ErNi4In (F-43m): theory against experiment

### Lattice constant a
| source | value | notes |
|---|---|---|
| DFT (PBEsol) | 6.921 Å | calculated |
| lab | 6.996 Å | MgCu4Sn type |